Simulation summary

Ce₂TiO₆ (P3̄m1, No. 164) by SevenNet-l3i5 (machine-learned potential) -> bulk modulus 183 GPa
Hf2TiWO8 (Pmmm) by HSE06 -> magnetic moment 0.17 μB per atom
HfTiSi2 (Cmmm) by WC (remark: doubtful) -> mean Fermi velocity 3.756 10⁵ m/s
InY₂AlN₄ (P4̄m2, No. 115) by MACE-MPA-0 (machine-learned potential) -> lowest optical phonon at the zone centre (negative if imaginary) 95.84 cm⁻¹
ordered Mg₀.₅Zn₀.₅Se (P6₃mc, No. 186) by PBE -> static dielectric constant 9.1
WC-type HfN by PBEsol -> formation energy -1.57 eV per atom; vs measured: HfN (Fm-3m): formation enthalpy -374 kJ/mol (298 K)
Sr₃Zr₃In₂N₂ (P4̄m2, No. 115), -2.4% biaxial strain in the (001) plane by PET-OMat-S (machine-learned potential) -> volume 22.3 Å³ per atom
MgPbBi2 (P4/mmm), -1.2% biaxial strain in the (001) plane by LDA -> volume 27.4 Å³ per atom
Sr₂HfTiO₆ (P4/mmm, No. 123), -0.5% uniaxial strain along [100] by PBE+U -> electron effective mass 0.64 electron masses
In₄PAsSb₂ (R3m, No. 160) by PBEsol -> formation energy -0.10 eV per atom
PdTe2 (P-3m1), +2% uniaxial strain along [1-100] by MACE-MPA-0 (machine-learned potential) -> lowest optical phonon at the zone centre (negative if imaginary) 59.11 cm⁻¹
ScYAl₂O₆ (P3̄m1, No. 164), -2% biaxial strain in the (0001) plane by PBEsol0 -> calculated smallest direct gap 6.590 eV
ScAl₂BN₄ (P3m1, No. 156) by MACE-MPA-0 (machine-learned potential) -> volume 10.4 Å³ per atom
CdIn₄As₄O (R3m, No. 160) by HSEsol -> calculated band gap 0.00 eV
Ag2MnGeSe4 (I-42m) by LDA (remark: not the ground state; doubtful: it includes the strain energy of another functional's geometry) -> formation energy 0.05 eV per atom
BaSi₂ (P6/mmm, No. 191), at 1.5 GPa by PBEsol -> change in volume -2.345 %
half-Heusler NiZnSb by PBEsol -> density 8.168 g/cm³, mean distance to the nearest neighbour 2.532 Å, lattice constant a 5.847 Å, mean distance from the Zn site to its 4 nearest neighbours 2.532 Å
Ni₃Cu₃Sn₂ (Pmm2, No. 25), +1.2% biaxial strain in the (001) plane by LDA -> density of states within about 0.2 eV of the Fermi level 0.482 states/eV per atom, energy relative to the unstrained cell 2.298 meV/atom, mean in-plane stress, positive in tension 2.476 GPa
MgCdPI (P3m1, No. 156) by PBEsol+D3(BJ) -> volume 28.5 Å³ per atom
RbTiSSe (Pmm2, No. 25) by LDA -> volume 29.6 Å³ per atom
Zn₂PtGa (F4̄3m, No. 216) by r2SCAN -> density of states within about 0.2 eV of the Fermi level 0.229 states/eV per atom, mean Fermi velocity 11.47 10⁵ m/s
Zn₃SeTe₂ (P3̄m1, No. 164) by MACE-MPA-0 (machine-learned potential) -> bulk modulus 55 GPa
Ag2FCl (P4/mmm) by PET-MAD-S 1.6 (machine-learned potential) -> volume 18.2 Å³ per atom
AuAlCl₄ (C2/m, No. 12), at 1 GPa by GLLB-SC -> electron effective mass 0.58 electron masses